Calculated properties

According to DFT-r2SCAN, hexagonal MgRhSn (space group P-62m) has a maximum ρλ over the transport axes of 16.0 ×10⁻¹⁶ Ω m².

According to DFT-r2SCAN, orthorhombic Fe2Pd3Pt2 (space group Cmmm) has a maximum ρλ over the transport axes of 75.4 ×10⁻¹⁶ Ω m².

At the DFT-r2SCAN level, TmV6Sn6 (space group P6/mmm) shows a maximum ρλ over the transport axes of 51.1 ×10⁻¹⁶ Ω m².

At the DFT-r2SCAN level, trigonal Ti4CP2N (space group P-3m1) shows a maximum ρλ over the transport axes of 21.1 ×10⁻¹⁶ Ω m².

According to DFT-r2SCAN, orthorhombic CoPt6Zn5 (space group Immm) has a maximum ρλ over the transport axes of 19.9 ×10⁻¹⁶ Ω m².

According to DFT-r2SCAN, triclinic Pt2Ag2Au5 (space group P-1) has a maximum ρλ over the transport axes of 13.5 ×10⁻¹⁶ Ω m².

At the DFT-r2SCAN level, tetragonal La2Ni4Ga3Sn (space group P-4m2) shows a maximum ρλ over the transport axes of 26.0 ×10⁻¹⁶ Ω m².

At the r2SCAN+rVV10 level, orthorhombic La2YMgTe5 (space group Cmc2_1) shows a maximum ρλ over the transport axes of 465 ×10⁻¹⁶ Ω m².

At the DFT-r2SCAN level, monoclinic Er10Ru10C19 (space group Cm) shows a maximum ρλ over the transport axes of 218 ×10⁻¹⁶ Ω m².

According to DFT-r2SCAN, ScZr5In3 (space group P63/mcm) has a maximum ρλ over the transport axes of 39.5 ×10⁻¹⁶ Ω m² and a transport spin polarization Pt of -5 %.

According to DFT-r2SCAN, tetragonal Ti5TaSn2 (space group I4/mmm) has a maximum ρλ over the transport axes of 20.4 ×10⁻¹⁶ Ω m² and a transport spin polarization Pt of 44 %.

At the DFT-r2SCAN level, orthorhombic BaLa2NbN4 (space group Cmcm) shows a maximum ρλ over the transport axes of 42.1 ×10⁻¹⁶ Ω m².

At the DFT-r2SCAN level, hexagonal HfBeB (space group P-6m2) shows a maximum ρλ over the transport axes of 10.3 ×10⁻¹⁶ Ω m².

According to DFT-r2SCAN, orthorhombic Ca6Pd5Zn (space group Immm) has a maximum ρλ over the transport axes of 20.6 ×10⁻¹⁶ Ω m².

According to DFT-r2SCAN, Zr (space group Ibam) has a maximum ρλ over the transport axes of 21.8 ×10⁻¹⁶ Ω m².

At the DFT-r2SCAN level, monoclinic Ba3Au4Ga2 (space group C2/m) shows a maximum ρλ over the transport axes of 23.9 ×10⁻¹⁶ Ω m².

According to DFT-r2SCAN, tetragonal CaYNi4Si4 (space group P4/mmm) has a maximum ρλ over the transport axes of 13.3 ×10⁻¹⁶ Ω m².

At the DFT-r2SCAN level, ScNiAs (space group Pnma) shows a maximum ρλ over the transport axes of 564 ×10⁻¹⁶ Ω m².

According to DFT-r2SCAN, tetragonal Sc2RuPt3Si4 (space group P-4m2) has a maximum ρλ over the transport axes of 46.0 ×10⁻¹⁶ Ω m².

At the DFT-r2SCAN level, MnNiIrGa (space group I-4m2) shows a maximum ρλ over the transport axes of 35.6 ×10⁻¹⁶ Ω m².

According to DFT-r2SCAN, tetragonal TaNb4Ir5 (space group P4/mmm) has a maximum ρλ over the transport axes of 8.17 ×10⁻¹⁶ Ω m².

According to r2SCAN+U, trigonal NiPtGeO6 (space group P-31c) has a maximum ρλ over the transport axes of 48.8 ×10⁻¹⁶ Ω m² and a transport spin polarization Pt of -100 %.

At the DFT-r2SCAN level, tetragonal MgAgIn (space group I4mm) shows a maximum ρλ over the transport axes of 44.0 ×10⁻¹⁶ Ω m².

According to DFT-r2SCAN, rhombohedral Mg4RhPd3 (space group R-3m) has a maximum ρλ over the transport axes of 17.3 ×10⁻¹⁶ Ω m².